Simulation summary

- α-Na2PtO3 in C2/c: HSE06 theoretical least direct gap 3.32 eV
- N4Si2Ti in Pnma: r2SCAN density 3.26 g/cm³, energy above competing phases 96 meV/atom, cohesive energy 6.07 eV/atom
- AlO5Sr2Y in C2/m: r2SCAN+rVV10 net moment 0.00 μB/atom
- Co7H(0001) surface in R-3m: r2SCAN surface energy 1.21 J/m2